First-principles data

Compound  Symmetry  Method  Result
Ba2AlGe3  Fmmm  r2SCAN meta-GGA  N(EF) 0.48 per eV per atom
GaTi₂V  P4₂/mmc  r2SCAN meta-GGA  maximum ρλ over the transport axes 32.8 ×10⁻¹⁶ Ω m²
HfIrMnRu  F4̄3m  r2SCAN meta-GGA  elastic constant C11 307 GPa; elastic constant C12 160 GPa; elastic constant C44 98.9 GPa
H₄INa  Immm  r2SCAN+rVV10  effective mass of electrons along the crystallographic b axis 0.60 m₀; electron m* (∥ a) 0.68 m₀; electron effective mass along c 0.85 m₀
AlNb₂Zr  Cmcm  r2SCAN meta-GGA  shortest Nb–Al distance 2.75 Å; minimum Nb–Nb interatomic distance 2.75 Å; shortest Zr–Al distance 2.85 Å
C₂SbTeTi₄  P6̄m2  r2SCAN meta-GGA  imaginary dielectric function ε2 (interband only) at 0.5 eV 59; imaginary dielectric function ε2 (interband only) at 0.75 eV 40; imaginary dielectric function ε2 (interband only) at 1 eV 38; imaginary dielectric function ε2 (interband only) at 1.25 eV 33; imaginary dielectric function ε2 (interband only) at 1.5 eV 21; imaginary dielectric function ε2 (interband only) at 2 eV 15
Ba₃O₇Ru₂  Cmmm  r2SCAN+rVV10  N(EF) 0.17 per eV per atom
CuGaPt₆  Fm3̄m  r2SCAN meta-GGA  compression modulus 242 GPa